crystal; case; method; remark; result
OH-terminated amorphous SiO₂ (4.1 OH nm⁻²); reaction O-H* + Mo(NtBu)2(NMe2)2 → O-Mo(NtBu)(NHtBu)(NMe2)2* (Mo(NtBu)2(NMe2)2 = bis(tert-butylimido)bis(dimethylamido)molybdenum), simulation cell cross-section 1.45 nm²; HSE06-D3(BJ)//r2SCAN+rVV10; "r2SCAN+rVV10 missed its lab check on barriers; a lower path may exist; one patch of a glass that a learned potential made; the adsorbed and transition states count from slightly different forms of the surface; the reference surface relaxed to a lower form; the slab has a lower form"; E_TS − E_IS, with the adsorbed state as initial state (IS) 0.13 eV
amorphous phase of In-Ga-Zn-O with 4:2:3 cation stoichiometry; "O atom (bonded to 1 In, 1 Ga and 1 Zn; 3.01 Å from the defect) at interstitial H (charge +1; as a hydroxyl; nearest metals Zn at 2.5 Å, Zn at 2.5 Å, In at 2.5 Å, Ga at 2.8 Å and Ga at 2.8 Å)"; DFT (r2SCAN); "not checked against measurements; a learned potential made the glass; without the cell's charged background, about 0.2 eV higher per unit of positive charge; with the core hole its sign may differ"; "O 1s binding energy shift without final-state effects, relative to the O average in the defect-free film 0.12 eV; O 1s BE shift (initial state only, same atom, defective minus pristine) 0.21 eV"
SiI3OC(CH3)(CHC(CH3)(O)) adsorbed on Ru/Si-terminated CsCl-type RuSi(110); -; rev-vdW-DF2; a lower, chelated state may have been missed; "ΔE_ZPE upon adsorption -0.02 eV; Bader charge on the adsorbate (net) -0.87 e; work-function difference between the surface with and without the adsorbate, one adsorbate per 1.7 nm² -0.80 eV; wavenumber of the stiffest harmonic adsorbate mode 3053 cm^-1"
reaction Rh(acac)(CO)2* → Rh(acac)(CO)* + CO* on Rh(211); acac: acetylacetonate; RPBE//rev-vdW-DF2; this method puts whole depositions too far uphill; reaction energy for separately adsorbed reactants and products -0.38 eV
an adlayer of tmeda on Si-terminated NiSi2(111); 1.15 nm² cell, tmeda: tetramethylethylenediamine; r2SCAN+rVV10//rev-vdW-DF2; not checked against measurements; "average E_ads at 0.9 adsorbates/nm², negative for exothermic adsorption -1.73 eV; average E_ads at 2.6 adsorbates/nm², negative for exothermic adsorption -1.39 eV"
gaseous SI⁺; cation of: sulfur monoiodide; ωB97M-V//ωB97X-D3(BJ); -; ground state multiplicity M 3
polar Pca2₁ phase of ZrO₂ with 6.25 cat.% Sc and 6.25 cat.% Nb; relaxed lattice parameters and positions (zero stress), one Zr₂₈Sc₂Nb₂O₆₄ SQS, no configurational averaging; DFT (r2SCAN); not checked against measurements; "isotropic aggregate bulk modulus, (K_V + K_R)/2 197 GPa; modulus of rigidity (Hill average) 104 GPa"
Rh(acac)(CO)2 adsorbed on Si-terminated MnP-type RhSi(011) (axes b < a < c); acac: acetylacetonate; detailed balance with unit sticking on RPBE//rev-vdW-DF2; the same calculation in rev-vdW-DF2 missed its lab check on binding energies; "log₁₀ of the desorption rate coefficient in s⁻¹ at 200 °C 9.1; log₁₀ of the desorption rate coefficient in s⁻¹ at 300 °C 10.7; log₁₀ of the desorption rate coefficient in s⁻¹ at 400 °C 11.8"
Ti(cyclo[CCHCHCHCH])(CH3)2Cp adsorbed on Si-terminated C54-TiSi2(111); -; rev-vdW-DF2; -; "Bader charge on the adsorbate (net) -0.75 e; work-function difference between the surface with and without the adsorbate, one adsorbate per 1.82 nm² -0.34 eV; wavenumber of the stiffest harmonic adsorbate mode 3161 cm^-1"
clean NiAl(110) surface; O atom (bonded to C and Si) of intact adsorbed Si(OEt)4, surface concentration Γ = 1.08 nm⁻²; RPBE ΔSCF on r2SCAN+rVV10 geometries; "its lab check passed, but had no case like this; partly dissociated, with a bond stretched by over 18%; the hole is probably overscreened in this small cell"; E_B(O 1s) (E_F = 0, calibrated to one experimental line) 532.12 eV
amorphous phase of In-Ga-Zn-O with 1:2:1 cation stoichiometry; "O atom (neighbours Ga at 1.80 Å (which has 3 O), Zn at 1.94 Å (4 O), In at 2.17 Å (6 O); 2.84 Å from the defect) at an O vacancy (charge +1; the missing O was bonded to 3 Ga; nearest metals Ga at 1.8 Å, Ga at 1.8 Å, Ga at 2.4 Å, Ga at 3.3 Å and Zn at 3.4 Å)"; LAK on r2SCAN geometries; "not checked against measurements; a learned potential made the glass; this form is never the stable one in HSE06"; "A_iso(¹⁷O) -43.1 MHz; ¹⁷O HFC tensor principal value of least magnitude -29.6 MHz; intermediate-magnitude ¹⁷O A-tensor principal component -30.3 MHz; largest-magnitude principal value of the ¹⁷O hyperfine tensor -69.3 MHz"
reaction Ti(CH3CH(CH3)O)N* → TiN* + CH3CH(CH3)O* on N/Ti-terminated TiN(100); -; rev-vdW-DF2; this method missed its lab check; reaction barrier measured from the adsorbed reactant 1.61 eV